V2Pt9Au (P4/mmm), neutral Pt vacancy (site 1 of 4), 24-atom cell; DFT (r2SCAN); DOS within ~0.4 eV of EF 0.872 states/eV per atom; electron spin polarization in an energy window around EF 29.04 %; largest local magnetic moment (spin contribution) 1.220 μ_B
platinum nickel arsenide Pt5NiAs (Pmmm), germanium-for-arsenic substitution (GeAs), 1 in 4; DFT (r2SCAN); DOS within ~0.4 eV of EF 0.660 states/eV per atom; net spin magnetisation per cell 0.000 μ_B; largest local magnetic moment (spin contribution) 1.361 μ_B
yttrium tantalum niobium silicide Y2TaNbSi2 (P-4m2); DFT (r2SCAN); DOS within ~0.4 eV of EF 0.727 states/eV per atom
Ti2ZnN (P63/mmc), Mo substituting for Ti, 1 in 16; BEEF-vdW; DOS within ~0.4 eV of EF 0.556 states/eV per atom
Nb2TiVO8 (Cmmm); SCAN; DOS within ~0.4 eV of EF 0.322 states/eV per atom; electron spin polarization in an energy window around EF 62.40 %; largest local magnetic moment (spin contribution) 2.083 μ_B
Pt-Cu compound Pt3Cu (C2/m); r²SCAN+D3(BJ); DOS within ~0.4 eV of EF 1.006 states/eV per atom
zirconium tantalum tungsten carbide Zr2TaWC4 (P2/m), niobium-for-tantalum substitution (NbTa), 1 in 4; DFT (r2SCAN); DOS within ~0.4 eV of EF 0.292 states/eV per atom
Ti-Rh-In compound TiRh3In2 (P4/mmm), niobium-for-titanium substitution (NbTi), 1 in 4; SCAN+rVV10; DOS within ~0.4 eV of EF 0.557 states/eV per atom
magnesium zirconium nitride MgZr2N3 (Pnma); DFT (PBEsol); DOS within ~0.4 eV of EF 0.168 states/eV per atom; Hill shear modulus 167.2 GPa; polycrystalline Young's modulus (Hill) 404.1 GPa; Poisson's ratio (Voigt–Reuss–Hill average) 0.208; polycrystalline P-wave velocity 8.661 km s⁻¹; transverse wave speed cT in a polycrystalline solid 5.257 km s⁻¹
lanthanum germanide LaGe (Pnma), gallium-for-germanium substitution (GaGe), 25% Ga; r²SCAN+SOC; DOS within ~0.4 eV of EF 0.774 states/eV per atom
Ba-Mg-Ag compound Ba2Mg3Ag (R-3m), neutral vacant magnesium site (VMg), 24-atom cell; DFT (PBEsol); DOS within ~0.4 eV of EF 0.880 states/eV per atom
Ca2MgCu2 (P-3m1), neutral H interstitial, 30-atom cell; DFT (PBEsol); DOS within ~0.4 eV of EF 0.643 states/eV per atom
Ir-Co-Ga compound Ir2CoGa4 (R-3m); HSE03; DOS within ~0.4 eV of EF 0.423 states/eV per atom
La-Ir-Ga compound La3Ir3Ga2 (P21/m), neutral vacant iridium site (VIr) (8-fold site), 32-atom cell; vdW-DF-C09; DOS within ~0.4 eV of EF 0.694 states/eV per atom
Ca-La-Ru compound Ca2La2Ru (P4/mmm), neutral carbon interstitial (C_i), 30-atom cell; SOGGA; DOS within ~0.4 eV of EF 0.909 states/eV per atom
Fe-Co-Pd-Ni compound FeCo2PdNi4 (P-4m2); r²SCAN+rVV10; DOS within ~0.4 eV of EF 0.776 states/eV per atom; electron spin polarization in an energy window around EF -64.75 %; largest local magnetic moment (spin contribution) 3.050 μ_B
Fe-Pt-Mn compound FePt2Mn (Cmmm); DFT (PBEsol); DOS within ~0.4 eV of EF 1.094 states/eV per atom; electron spin polarization in an energy window around EF -7.84 %; Hill shear modulus 91.82 GPa; polycrystalline Young's modulus (Hill) 237.3 GPa; largest local magnetic moment (spin contribution) 3.158 μ_B; Poisson's ratio (Voigt–Reuss–Hill average) 0.292
Ba-Ca-Ag-Zn compound BaCaAg2Zn2 (C2/m); vdW-DF-C09; DOS within ~0.4 eV of EF 0.614 states/eV per atom
platinum zinc silicide Pt7ZnSi2 (I4/mmm), neutral zinc on the platinum site (ZnPt) (4-fold site), 30-atom cell; DFT (r2SCAN); DOS within ~0.4 eV of EF 0.394 states/eV per atom
Pd3Bi2MnO8 (P-1), Sn substituting for Bi, 1 in 4; r²SCAN+rVV10; DOS within ~0.4 eV of EF 0.148 states/eV per atom; electron spin polarization in an energy window around EF 11.31 %; net spin magnetisation per cell 5.772 μ_B; largest local magnetic moment (spin contribution) 2.651 μ_B
PtCu3 (C2/m); hybrid DFT (HSE06); DOS within ~0.4 eV of EF 0.199 states/eV per atom
CsCl-type RuTi, magnesium-for-ruthenium substitution (MgRu), 1 in 16; DFT (r2SCAN); DOS within ~0.4 eV of EF 0.303 states/eV per atom
W-Rh-Sn compound WRh6Sn (P4/mmm); v2-sregTM; DOS within ~0.4 eV of EF 0.661 states/eV per atom
barium copper indium sulfide BaCu2InS4 (I-42m), neutral vacant barium site (VBa), 32-atom cell; hybrid DFT (HSE06) (remark: doubtful: the average over energy may be far from the value at the Fermi level itself, and can even change the other way); DOS within ~0.4 eV of EF 0.283 states/eV per atom